First-principles data

| Compound | Case | Functional | Remark | Result |
|---|---|---|---|---|
| H-covered Si(001)-2×1 with unrebonded SB steps | reaction Si2H6(g) + H* → Si2H5* + H2(g) (exchange with a surface group; the molecule's Si atom gives one of its own H atoms to the leaving group, and takes the surface's) at a surface Si atom at a step's edge, 4.73 nm² cell | transition-state theory on ωB97M-V//r2SCAN+rVV10 | not checked against measurements | log10(k/s⁻¹) from the adsorbed state at 800 °C 3.5; log10(k/s⁻¹) from the adsorbed state at 1000 °C 5.2 |
| H-covered Si0.5Ge0.5(001)-(2×1) under −2.0% epitaxial strain, commensurate with Si | reaction GeH4(g) + H* → GeH3* + H2(g) (exchange with a surface group; the molecule's Ge atom gives one of its own H atoms to the leaving group, and takes the surface's) at a surface Si atom, A = 2.36 nm² per surface cell | transition-state theory on HSE06-D3(BJ)//r2SCAN+rVV10 | not checked against measurements; a lower path may exist; one random arrangement of the alloy | log10(k/s⁻¹) from the adsorbed state at 800 °C 3.8 |
| non-crystalline SiO2 bearing 4.1 surface OH groups per nm² | reaction O-H* + Si2H6 → O-SiH2(SiH3)* + H2 (first ligand exchange), in-plane supercell area of 1.45 nm² | transition-state theory on HSE06-D3(BJ)//r2SCAN+rVV10 | r2SCAN+rVV10 missed its lab check on barriers; one patch of a glass that a learned potential made | log10(k/s⁻¹) from the adsorbed state at 300 °C -2.7; log10(k/s⁻¹) from the adsorbed state at 400 °C -0.8 |